At the PBE+D3(BJ) level, WMoSe4 (space group C2/m) shows an average interlayer distance d of 6.368 Å.